{"formula": "InGaZnO4 (amorphous, quench rate = 3 K/ps)", "case": "In atom (bonded to 6 O; to 5 O without the defect; 2.60 Å from the defect) at an O vacancy holding two H (charge +2; as one H on metal and a hydroxyl; the missing O was bonded to 2 In and 1 Ga; nearest metals Ga at 1.9 Å, In at 2.0 Å, In at 2.3 Å, Ga at 3.3 Å and Zn at 3.6 Å)", "xc": "HSE06 on r2SCAN geometries", "remark": "such values missed their lab check, which had only other elements; a learned potential made the glass", "C_Q (e²qQ/h) of ¹¹⁵In [MHz]": 122}